{"compound": "AlB2", "space_group": "P6/mmm, No. 191", "method": "HSEsol+SOC", "D(E) averaged from about 0.4 eV below to about 0.4 eV above E_F [states/eV per atom]": 0.110}
{"compound": "SnSi5C4Ge2", "space_group": "Pm", "system": "neutral Si vacancy (site 2 of 5), 24-atom cell", "method": "hybrid DFT (HSE06)", "remark": "doubtful", "D(E) averaged from about 0.4 eV below to about 0.4 eV above E_F [states/eV per atom]": 0.096}
{"compound": "AlB2-type B2Sc", "system": "O_B center, 1 in 16", "method": "hybrid DFT (HSE06)", "D(E) averaged from about 0.4 eV below to about 0.4 eV above E_F [states/eV per atom]": 0.205}
{"compound": "BiO2Y2", "space_group": "I4/mmm, No. 139", "system": "Sn_Bi center, 1 in 5", "method": "DFT (LDA)", "D(E) averaged from about 0.4 eV below to about 0.4 eV above E_F [states/eV per atom]": 0.158}
{"compound": "Al2LaSc", "space_group": "Fm-3m, No. 225", "system": "Ti_Sc center, 1 in 8", "method": "DFT (PBEsol)", "D(E) averaged from about 0.4 eV below to about 0.4 eV above E_F [states/eV per atom]": 0.614}
{"compound": "C6Si4TaTi", "space_group": "P3m1, No. 156", "method": "DFT (LDA)", "D(E) averaged from about 0.4 eV below to about 0.4 eV above E_F [states/eV per atom]": 0.178}
{"compound": "Pd4Au3Al", "space_group": "I4/mmm", "system": "neutral Au-on-Al antisite, 32-atom cell", "method": "r2SCAN+SOC", "D(E) averaged from about 0.4 eV below to about 0.4 eV above E_F [states/eV per atom]": 0.461}
{"compound": "Al9CaY2", "space_group": "R-3m, No. 166", "system": "Y_Al^× center (site 2 of 3), 48-atom cell", "method": "DFT (PBEsol)", "D(E) averaged from about 0.4 eV below to about 0.4 eV above E_F [states/eV per atom]": 0.467}
{"compound": "F5Nb2", "space_group": "Im-3m, No. 229", "system": "V_Nb^× center, 42-atom cell", "method": "DFT (r2SCAN)", "remark": "doubtful: the average over energy may be far from the value at the Fermi level itself, and can even change the other way", "D(E) averaged from about 0.4 eV below to about 0.4 eV above E_F [states/eV per atom]": 0.254}
{"compound": "BN3Zr4", "space_group": "Pm-3m, No. 221", "system": "V_B^× center, 32-atom cell", "method": "DFT (r2SCAN)", "D(E) averaged from about 0.4 eV below to about 0.4 eV above E_F [states/eV per atom]": 0.296}
{"compound": "Ti5NbCo6", "space_group": "Immm", "method": "hybrid DFT (HSE06)", "D(E) averaged from about 0.4 eV below to about 0.4 eV above E_F [states/eV per atom]": 0.464}
{"compound": "Au3In", "space_group": "Pm-3m", "method": "HSEsol", "remark": "doubtful", "D(E) averaged from about 0.4 eV below to about 0.4 eV above E_F [states/eV per atom]": 0.292}
{"compound": "FeGe3Mn4", "space_group": "P-31m, No. 162", "system": "V_Ge^× center, 32-atom cell", "method": "hybrid DFT (HSE06)", "D(E) averaged from about 0.4 eV below to about 0.4 eV above E_F [states/eV per atom]": 0.305, "spin polarisation in the vicinity of the Fermi level [%]": -23.45, "total magnetic moment per cell [μ_B]": 67.98, "largest local spin magnetic moment μ_spin [μ_B]": 4.073}
{"compound": "In6Ni3Pd", "space_group": "P3m1, No. 156", "system": "V_In^× center (site 4 of 6), 30-atom cell", "method": "hybrid DFT (HSE06)", "D(E) averaged from about 0.4 eV below to about 0.4 eV above E_F [states/eV per atom]": 0.301}
{"compound": "PtTi2", "space_group": "I4/mmm, No. 139", "system": "N_i^× center, 27-atom cell", "method": "DFT (r2SCAN)", "D(E) averaged from about 0.4 eV below to about 0.4 eV above E_F [states/eV per atom]": 0.698}
{"compound": "In8Sr", "space_group": "I4/mmm, No. 139", "system": "V_In^× center (next to 11 In and 1 Sr), 27-atom cell", "method": "DFT (PBEsol)", "D(E) averaged from about 0.4 eV below to about 0.4 eV above E_F [states/eV per atom]": 0.450}
{"compound": "CsCl-type LaAg", "space_group": "Pm-3m", "system": "In substituting for Ag, 1 in 16", "method": "r2SCAN+SOC", "D(E) averaged from about 0.4 eV below to about 0.4 eV above E_F [states/eV per atom]": 0.979}
{"compound": "As2Cu2LaSr", "space_group": "P-3m1, No. 164", "method": "DFT (r2SCAN)", "D(E) averaged from about 0.4 eV below to about 0.4 eV above E_F [states/eV per atom]": 0.312}
{"compound": "ScHf2Rh4Zn", "space_group": "R-3m", "method": "rev-vdW-DF2", "D(E) averaged from about 0.4 eV below to about 0.4 eV above E_F [states/eV per atom]": 0.561}
{"compound": "ThCr2Si2-type As2BaRh2", "system": "Ru_Rh center, 25% Ru", "method": "r2SCAN+rVV10", "D(E) averaged from about 0.4 eV below to about 0.4 eV above E_F [states/eV per atom]": 0.534}
{"compound": "Sc8P3S4O", "space_group": "R-3m", "system": "I substituting for S (site 1 of 2), 1 in 8", "method": "DFT (LDA)", "D(E) averaged from about 0.4 eV below to about 0.4 eV above E_F [states/eV per atom]": 0.446}
{"compound": "IrLaPRhSn", "space_group": "P4/nmm, No. 129", "system": "Sn_Rh^× center, 30-atom cell", "method": "HSE12", "D(E) averaged from about 0.4 eV below to about 0.4 eV above E_F [states/eV per atom]": 0.289}
{"compound": "GaGePt", "space_group": "F-43m, No. 216", "system": "Au_Pt center, 1 in 8", "method": "DFT (LDA)", "D(E) averaged from about 0.4 eV below to about 0.4 eV above E_F [states/eV per atom]": 0.295}
{"compound": "AgAu4", "space_group": "I4/mmm, No. 139", "system": "In_Ag center, 1 in 5", "method": "DFT (r2SCAN)", "D(E) averaged from about 0.4 eV below to about 0.4 eV above E_F [states/eV per atom]": 0.258}